DFT results

ωB97M-V//ωB97X-D3(BJ) gives gaseous MoCl3(NCMe)⁻ (triplet, rearranged, anion of: (acetonitrile)trichloromolybdenum) an electronic spin-state splitting E_quintet − E_triplet of 0.19 eV. ωB97M-V/SMD//B3LYP-D4 gives the aqueous cleavage of the Si-H bond of SiH(NH2)2-H (a cluster model of hydrogen-rich nitride or polysilazane) by water (extra explicit H2O: 3, medium: pure water, mechanism: associative) (remark: this method missed its lab check; another path, with a much lower barrier, may be taken instead) a ΔE‡_elec(gas) contribution to ΔG‡ (25 °C) of 45.5 kJ mol⁻¹, a continuum solvation contribution to the Gibbs energy of activation at 25 °C of -16.8 kJ mol⁻¹, a ΔZPVE term in ΔG‡ (25 °C) of 1.9 kJ mol⁻¹, a thermal enthalpy contribution to ΔG‡ at 25 °C of -1.8 kJ mol⁻¹ and an activation entropy term −TΔS‡ at 25 °C of 42.4 kJ mol⁻¹. DFT-LDA predicts that a parallel bilayer of MgCl2 on PtSe2 midway between AbC AbC and AbC BcA stacking (sites lettered from the bottom, anions in capitals, strained to a common lattice) (remark: not checked against measurements) has a relative energy with respect to AbC AbC stacking of 9.61 meV per unit cell, a van der Waals gap (distance between facing atomic planes) of 3.163 Å and an electrostatic potential of the top vacuum region relative to the bottom one of 185.5 mV. r2SCAN meta-GGA gives the Hf_Ga–V_Ga complex in monoclinic gallium sesquioxide (charge -2, on the Ga site with 4 O at 1.84 to 1.87 Å, atom: O with 3 Ga at 1.89 to 1.94 Å, 2.0 Å from the defect) an O Bader charge q (ground state) of -1.27 e and a change in O Bader charge relative to the perfect crystal of 0.04 e. PBEsol ΔSCF on r²SCAN geometries gives As on Ge's site next to Ga on Ge's site in rutile GeO2 (P42/mnm) (charge 0, atom: As with 6 O at 1.80 to 1.87 Å, part of the defect) (remark: such values missed their lab check) an As 3d core-level binding energy shift relative to substitutional As on the Ge site in charge state +1 of -0.43 eV. r²SCAN-D4//ωB97X-D3(BJ) gives the gas-phase dissociative electron attachment e⁻ + SeCl(NHtBu) → Se(NHtBu) + Cl⁻ (remark: not checked against measurements) a 0 K thermochemical limit for the reaction of -0.99 eV. r2SCAN meta-GGA predicts that an O atom (neighbours Ga at 1.84 Å (which has 4 O), In at 2.12 Å (5 O), In at 2.13 Å (6 O), In at 2.47 Å (6 O); 2.4 Å from the defect) at an O vacancy holding one H (charge +1; as H on metal; the missing O was bonded to 3 In; nearest metals In at 2.0 Å, In at 2.1 Å, In at 2.3 Å, Zn at 2.8 Å and Ga at 3.3 Å) in a-In–Ga–Zn–O with cation ratio In:Ga:Zn = 3:1:1 (remark: not checked against measurements; a learned potential made the glass; includes a lasting rearrangement of the glass; without the cell's charged background, about 0.2 eV higher per unit of positive charge; with the core hole its sign may differ) has an O 1s binding energy shift in the initial-state approximation, relative to the O mean in the pristine film of 0.45 eV and a defect-induced initial-state shift in the O 1s binding energy of the same atom of 0.63 eV. r²SCAN+rVV10 gives an O atom (in C6H15O3Ti; bonded to C and Ti, and to Hf of the surface) of the adsorbed product of the step O-Ti(OiPr)3* + H2O → O-Ti(OH)(OiPr)2* + iPrOH (earlier: Ti(OiPr)4 binds at O-H and loses OiPr as iPrOH) on HfO2(-111) (monoclinic, hydroxylated, 2.3 terminal OH nm⁻² + 2.3 bridging OH nm⁻²) (adsorption density 0.76 nm⁻²) (remark: the product may have lower forms) an O–C bond length of 1.45 Å, an O–Ti bond length of 1.93 Å, a distance from adsorbate O to the bonded surface Hf atom of 2.24 Å and a height h above the top non-H atom of the adsorbate-free slab of 0.4 Å.